Simulation summary

compound, system, theory, remark, initial-state chemical shift of the O 1s binding energy from its mean in the defect-free film [eV], initial-state ΔBE(O 1s) vs. the same atom without the defect [eV]
non-crystalline In-Ga oxide of metal composition In:Ga = 1:1, "O atom (bonded to 1 In and 2 Ga; 3.07 Å from the defect) (the higher in shift of 2 such) at interstitial H (charge -1; as H on metal; nearest metals Ga at 1.5 Å, In at 2.3 Å, Ga at 3.2 Å, In at 3.3 Å and Ga at 3.3 Å)", r²SCAN, "not checked against measurements; a learned potential made the glass; usually not the lowest form at this charge; without the cell's charged background, about 0.2 eV higher per unit of positive charge; with the core hole its sign may differ", 0.54, 0.01
amorphous InGaZnO_x (In/Ga/Zn molar ratio 5/1/6), "O atom (bonded to 2 In and 2 Zn; 3.17 Å from the defect) at an O vacancy holding one H (charge +1; as H on metal; the missing O was bonded to 2 In and 2 Zn; nearest metals Zn at 1.7 Å, In at 2.0 Å, In at 2.6 Å, Zn at 2.8 Å and Zn at 3.0 Å)", r²SCAN, "not checked against measurements; a learned potential made the glass; without the cell's charged background, about 0.2 eV higher per unit of positive charge; with the core hole its sign may differ", 0.28, 0.26
amorphous In-Ga-Zn oxide (In:Ga:Zn = 1:3:2), "O atom (bonded to 1 In and 2 Ga; 3.55 Å from the defect) at an O vacancy (charge +2; the missing O was bonded to 3 Ga; nearest metals Ga at 1.9 Å, Ga at 2.1 Å, Ga at 2.4 Å, Ga at 3.3 Å and Ga at 3.3 Å)", r²SCAN, "not checked against measurements; a learned potential made the glass; includes a lasting rearrangement of the glass; without the cell's charged background, about 0.2 eV higher per unit of positive charge; with the core hole its sign may differ", 0.21, 0.18
non-crystalline Ga-Zn oxide of metal composition Ga:Zn = 1:2, "O atom (bonded to 4 Zn; 3.81 Å from the defect) at an O vacancy (charge +2; the missing O was bonded to 1 Ga and 3 Zn; nearest metals Zn at 2.5 Å, Zn at 2.7 Å, Zn at 2.8 Å, Zn at 2.9 Å and Ga at 3.0 Å)", r²SCAN, "not checked against measurements; a learned potential made the glass; includes a lasting rearrangement of the glass; without the cell's charged background, about 0.2 eV higher per unit of positive charge; with the core hole its sign may differ", -0.04, 0.09
amorphous InGaZnO_x (In/Ga/Zn molar ratio 3/1/1), "O atom (bonded to 4 In; 2.64 Å from the defect) at an O vacancy (charge 0; the missing O was bonded to 3 In and 1 Zn; nearest metals In at 2.0 Å, In at 2.1 Å, Zn at 2.5 Å, In at 2.7 Å and Zn at 2.9 Å)", r²SCAN, not checked against measurements; a learned potential made the glass; it may ionize in a larger cell; with the core hole its sign may differ, 0.49, 0.19
amorphous InGaZnO_x (In/Ga/Zn molar ratio 3/1/2), "O atom (neighbours Ga at 1.83 Å (which has 4 O), Zn at 1.90 Å (4 O), In at 2.15 Å (5 O); 3.08 Å from the defect) at interstitial H (charge -1; as H on metal; nearest metals Zn at 1.6 Å, Zn at 1.8 Å, Zn at 3.0 Å, Zn at 3.6 Å and Ga at 3.7 Å)", r²SCAN, "not checked against measurements; a learned potential made the glass; usually not the lowest form at this charge; includes a lasting rearrangement of the glass; without the cell's charged background, about 0.2 eV higher per unit of positive charge; with the core hole its sign may differ", 0.01, -0.58
amorphous Ga-Zn oxide (Ga:Zn = 5:1), "O atom (bonded to 2 Ga and 1 Zn; 3.61 Å from the defect) at interstitial H (charge -1; as a hydroxyl; nearest metals Zn at 2.5 Å, Ga at 2.5 Å, Ga at 2.6 Å, Ga at 2.6 Å and Ga at 2.8 Å)", r²SCAN, "not checked against measurements; a learned potential made the glass; metals trap two of the electrons; without the cell's charged background, about 0.2 eV higher per unit of positive charge; with the core hole its sign may differ", -0.07, -0.03
amorphous InGaZnO_x (In/Ga/Zn molar ratio 2/3/1), "O atom (bonded to 2 In and 2 Ga; 2.71 Å from the defect) at an O vacancy holding two H (charge 0; as two H on metals; the missing O was bonded to 2 In and 2 Ga; nearest metals Ga at 2.2 Å, In at 2.3 Å, In at 2.4 Å, Ga at 2.5 Å and In at 3.4 Å)", r²SCAN, not checked against measurements; a learned potential made the glass; with the core hole its sign may differ, 0.33, 0.02
amorphous InGaZnO_x (In/Ga/Zn molar ratio 2/1/3), "O atom (bonded to 1 In, 1 Ga and 2 Zn; 3.15 Å from the defect) at an O vacancy holding two H (charge 0; as two H on metals; the missing O was bonded to 3 In and 1 Zn; nearest metals In at 2.0 Å, In at 2.1 Å, Zn at 2.5 Å, In at 2.6 Å and Zn at 3.2 Å)", r²SCAN, not checked against measurements; a learned potential made the glass; with the core hole its sign may differ, 0.20, 0.02
non-crystalline In-Ga oxide of metal composition In:Ga = 1:5, "O atom (bonded to 1 In and 2 Ga; 2.52 Å from the defect) at an O vacancy holding one H (charge -1; as H on metal; the missing O was bonded to 1 In and 2 Ga; nearest metals Ga at 1.3 Å, Ga at 1.8 Å, In at 2.4 Å, Ga at 3.1 Å and Ga at 3.6 Å)", r²SCAN, "not checked against measurements; a learned potential made the glass; the structure isn't a minimum in HSE06; it may ionize in a larger cell; metals trap two of the electrons, and in HSE06 such forms are almost never as stable as charge +1; without the cell's charged background, about 0.2 eV higher per unit of positive charge; with the core hole its sign may differ", -0.99, -0.24
amorphous InGaZnO_x (In/Ga/Zn molar ratio 5/1/3), "O atom (bonded to 2 In and 2 Zn; 3.73 Å from the defect) at interstitial H (charge -1; as a hydroxyl; nearest metals Zn at 2.5 Å, Zn at 2.8 Å, In at 2.8 Å, In at 2.8 Å and Zn at 2.8 Å)", r²SCAN, "not checked against measurements; a learned potential made the glass; it may ionize in a larger cell; metals trap two of the electrons, and in HSE06 such forms are almost never as stable as charge +1; includes a lasting rearrangement of the glass; without the cell's charged background, about 0.2 eV higher per unit of positive charge; with the core hole its sign may differ", 0.04, 0.29
reduced-density amorphous InGaZnO4 (ρ = 5.53 g cm⁻³), "O atom (bonded to 1 Ga and 2 Zn; 2.27 Å from the defect) at an O vacancy with one H 4.3 Å away (charge +1; as H on metal; the missing O was bonded to 3 Ga and 1 Zn; the metals nearest to the vacant site are Ga at 2.1 Å, Zn at 2.2 Å, Ga at 2.4 Å, Ga at 2.5 Å and Ga at 3.1 Å)", r²SCAN, "not checked against measurements; a learned potential made the glass; the structure isn't a minimum in HSE06; without the cell's charged background, about 0.2 eV higher per unit of positive charge; with the core hole its sign may differ", -0.50, -0.14